Simulation summary

formula	symmetry	functional	remark	result
Sn4PtS3Se7	Cm	DFT (r2SCAN)	doubtful: differences from other cells or methods may come from unequal k-meshes, smearings or other settings	hole eff. mass (directional harmonic avg.) 0.659 m_e
Cd2ZnSeTe2	I-4m2	rVV10	-	hole eff. mass (directional harmonic avg.) 0.097 m_e
MgHgZn2Se4	Cm	DFT (r2SCAN)	-	hole eff. mass (directional harmonic avg.) 0.393 m_e; G_Hill 20.48 GPa; Hill-averaged Young's modulus 54.71 GPa; Poisson's ratio from the Hill-averaged bulk and shear moduli 0.336; isotropic aggregate VP 3.873 km s⁻¹; transverse sound velocity vt of the polycrystalline aggregate 1.924 km s⁻¹
Cs2K2HgSb2	R-3m	DFT-PBEsol	-	hole eff. mass (directional harmonic avg.) 1.099 m_e; G_Hill 4.22 GPa; Hill-averaged Young's modulus 11.32 GPa; elastic modulus C11 18.61 GPa; elastic modulus C12 6.61 GPa
Ni3PtO8	P-3m1	r2SCAN+rVV10	doubtful	hole eff. mass (directional harmonic avg.) 2.659 m_e
yttrium niobate	I4_1/amd	LAK	-	hole eff. mass (directional harmonic avg.) 1.576 m_e
Ge2SeTe	R3m	MGGAC	-	hole eff. mass (directional harmonic avg.) 0.577 m_e
HgZn4STe4	Imm2	DFT-PBEsol	-	hole eff. mass (directional harmonic avg.) 0.145 m_e; G_Hill 22.91 GPa; Hill-averaged Young's modulus 59.92 GPa; Poisson's ratio from the Hill-averaged bulk and shear moduli 0.308; isotropic aggregate VP 3.667 km s⁻¹
K2CdGeO4	I-4	DFT (r2SCAN)	doubtful	hole eff. mass (directional harmonic avg.) 5.070 m_e
InGaAl8As8Sb2	Pm	hybrid DFT (HSE06)	-	hole eff. mass (directional harmonic avg.) 0.270 m_e; mixing enthalpy with respect to R3m InAl4As4Sb and R3m GaAl4As4Sb -0.955 meV/atom
Ag2ZnTiSe4	C2	DFT (r2SCAN)	doubtful	hole eff. mass (directional harmonic avg.) 0.939 m_e
hafnium diselenide	Pca2_1	DFT (r2SCAN)	-	hole eff. mass (directional harmonic avg.) 0.290 m_e